Computed values

anatase TiO2(101) fluorinated to 5.2 terminal and 5.2 bridging F per nm², surface Ti atom (bonded to 2 F and 4 O, and to O of the adsorbate; 1.5 Å below the adsorbate-free surface's top heavy atom) beside intact adsorbed acetic acid, surface concentration Γ = 0.86 nm⁻² by HSE06 ΔSCF on r²SCAN+rVV10 geometries (remark: its lab check passed, but had no case like this; its calibration, in a metal, may not carry over; functionals disagree widely; less sure for a transition metal in a compound) → core-level Ti 2p3/2 binding energy (from the vacuum level of the adsorbate-free surface, calibrated to one measured line) 466.39 eV
clean TiN(100), surface Ti atom (bonded to 5 N and H; 0.1 Å below the adsorbate-free surface's top heavy atom) beside the adsorbed product of the step SiH2(NEt2)2 → SiH2(NEt2)* + NEt2*, surface concentration Γ = 0.86 nm⁻² by PBEsol ΔSCF on r²SCAN+rVV10 geometries (remark: its lab check passed, but had no case like this; the program warned about the relaxation's electronic state; its calibration, in a metal, may not carry over; the product may have lower forms) → core-level Ti 2p3/2 binding energy (from the Fermi level, calibrated to one measured line) 454.63 eV
bare, unpassivated (001) surface of the C54 polymorph of TiSi2, surface Ti atom (bonded to 8 Si, and to Si of the adsorbate; level with the adsorbate-free surface's top heavy atom; one of 2 alike) beside reacted SiCl2 (split into Si (on Si and Ti) and 2 × Cl (on Ti)), surface concentration Γ = 0.64 nm⁻² by r²SCAN ΔSCF on r²SCAN+rVV10 geometries (remark: its lab check passed, but had no case like this; the thin slab distorts; the surface is metastable, as it has a lower form; its calibration, in a metal, may not carry over; other products may be lower) → core-level Ti 2p3/2 binding energy (from the Fermi level, calibrated to one measured line) 453.90 eV
fluorinated m-HfO2(001) with 7.6 bridging F/nm², Ti atom (bonded to 4 Cl, and to O of the surface) of intact adsorbed TiCl4, surface concentration Γ = 0.95 nm⁻² by r²SCAN ΔSCF on r²SCAN+rVV10 geometries (remark: its lab check passed, but had no case like this; one of several forms of this termination; the surface is metastable, as it has a lower form; its calibration, in a metal, may not carry over; less sure, as electrons probably drifted into a level that the hole pulls down; less sure for a transition metal in a compound) → core-level Ti 2p3/2 binding energy (from the vacuum level of the adsorbate-free surface, calibrated to one measured line) 463.99 eV